Calculated properties

crystal, system, method, remark, result
dehydrated amorphous SiO2 surface exposing strained silicon atoms and bearing 1.4 free OH groups per square nanometer, "C atom (in C3H6O; bonded to O and 2 C, and to O of the surface) of reacted acetone (inserted into a surface Si-O bond), adsorbed at a surface density of 0.69 × 10¹⁴ per cm²", HSE06 ΔSCF on r²SCAN+rVV10 geometries, "not checked against measurements; one small patch, and a learned potential made the glass; the surface is metastable, as it has a lower form; other products may be lower", core-level C 1s binding-energy shift (relative to C bonded to O and 2 C in gaseous acetone) 0.40 eV
a-HfO2 (6.7 OH/nm²), "C atom (bonded to 3 H and In; one of 3 alike) of intact adsorbed InMe3, adsorbed at a surface density of 0.84 × 10¹⁴ per cm²", PBEsol ΔSCF on r²SCAN+rVV10 geometries, "not checked against measurements; one small patch, and a learned potential made the glass", C 1s core-electron binding energy shift (ΔCEBE) from C attached to 3 H and one In in gaseous Me3In -2.12 eV
β-Si3N4 (0001) with surface densities of 6.0 nm⁻² for NH2 and 6.0 nm⁻² for NH, "C atom (in C2H10HfN3; bonded to 3 H and N; one of 2 alike) of the adsorbed product of the step N-Hf(NH2)(NMe2)2* + NH3 → N-Hf(NH2)2(NMe2)* + HNMe2 (earlier: Hf(NMe2)4 binds at N-H and loses NMe2 as HNMe2, then NH3 replaces the grafted group's NMe2 with NH2, releasing HNMe2), adsorbed at a surface density of 0.67 × 10¹⁴ per cm²", HSE06 ΔSCF on r²SCAN+rVV10 geometries, not checked against measurements; the product may have lower forms, C 1s binding energy shift relative to C bonded to 3 H and one N in gas-phase TDMAH -1.87 eV
clean TiN(100), "C atom (bonded to 3 H and C) of intact adsorbed Si(nPr)Cl3, adsorbed at a surface density of 0.86 × 10¹⁴ per cm²", RPBE ΔSCF on r²SCAN+rVV10 geometries, "not checked against measurements; at best metastable, as a reacted form is lower; a bond of the surface opens; the hole is probably overscreened in this small cell", "core-level C 1s binding-energy shift (relative to C bonded to 3 H and C in gaseous Si(nPr)Cl3, after adding the adsorbate-free surface's work function) -2.16 eV"